LDA predicts that Mg$_2$SSe (space group No. 115) (+1.6% [001] uniaxial strain) has a volume of 24.2 Å³/atom.
MACE-MPA-0 (machine-learned potential) gives InGaN$_2$ (space group No. 156) (+2% [11$\bar{2}$0] uniaxial strain) a volume of 14.0 Å³/atom.
SevenNet-0 (machine-learned potential) predicts that SnGe$_8$Si (space group No. 8) has a volume of 24.5 Å³/atom.
PBE+D3(BJ) gives AuGaSe2 (space group P3m1) a volume of 23.2 Å³/atom.
PW91 predicts that SnPbGe$_2$ (space group No. 115) (-1% (110) biaxial strain) has a volume of 31.8 Å³/atom.
EAM (force field) predicts that CoPtCuNi (space group No. 99) has a volume of 12.0 Å³/atom.
SevenNet-l3i5+D3(BJ) (machine-learned potential) gives WS3 (space group P4/nmm) (remark: doubtful: it relaxed to a cell whose proportions differ from the given one's by over 8%) a volume of 29.8 Å³/atom.
GGA-PBEsol predicts that Sc3Ga5BAl3N12 (space group P31m) (-3% biaxial strain in the (10-10) plane) has a volume of 10.9 Å³/atom.
rev-vdW-DF2 gives GaB3N3P (space group Pmm2) (at 2 GPa) a volume of 11.1 Å³/atom.
PET-OMat-S+D3(BJ) (machine-learned potential) gives Ge$_3$Si$_3$N$_8$ (space group No. 44) (+3% (001) biaxial strain) a volume of 9.5 Å³/atom.
GGA-PBE predicts that AgInPCl (space group No. 187) (at a pressure of 2 GPa) has a volume of 25.3 Å³/atom.
PET-OMat-S (machine-learned potential) gives SnPb (space group No. 225) a volume of 31.7 Å³/atom.